Computed values

When Na7Sr8Mg9 [P-3m1, no. 164] is calculated with r2SCAN, Reuss's bound at 300 K, the bulk modulus (Reuss bound) at 300 K calculated with r²SCAN is 15.7 GPa.
We ran r2SCAN, Reuss's bound at 300 K on FeCoGa [P-3m1, no. 164] and found that its bulk modulus (Reuss bound) at 300 K calculated with r²SCAN is 152.2 GPa.
When V3Cr3C [Fd-3m, no. 227] is calculated with r2SCAN, Reuss's bound at 300 K, the bulk modulus (Reuss bound) at 300 K calculated with r²SCAN is 249.4 GPa.
We ran r2SCAN, Reuss's bound at 300 K on La3AlO6 [Cmc21] and found that its bulk modulus (Reuss bound) at 300 K calculated with r²SCAN is 117.2 GPa.